Simulation summary

HSE06 on r2SCAN+rVV10 geometries run on Si:HfO2, tetragonal P42/nmc, 3.12% cation-site substitution with 3.12% O-site vacancies that are not charge-compensated, unstressed, disorder represented by a single Hf31SiO62 quasirandom cell (remark: not checked against measurements) finished: HOMO energy relative to the polar Pca2_1 phase, anion-aligned = -0.41 eV, ΔE_CBM vs polar Pca21 phase (anion alignment) = -0.06 eV
HSE06 on r2SCAN+rVV10 geometries run on tetragonal (P42/nmc) Hf0.5Zr0.5O2, stress-free, one quasi-random Hf16Zr16O64 cell (remark: not checked against measurements) finished: HOMO energy relative to the polar Pca2_1 phase, anion-aligned = -0.20 eV, ΔE_CBM vs polar Pca21 phase (anion alignment) = 0.03 eV